hafnium at the Σ9 (221)[1-10] symmetric tilt grain boundary in bcc molybdenum, area per solute atom of 0.89 nm² by RPBE (remark: the same calculation in r2SCAN missed its lab check) => segregation energy from a substitutional site in bulk Mo (negative if bound) (most stable site) -1.17 eV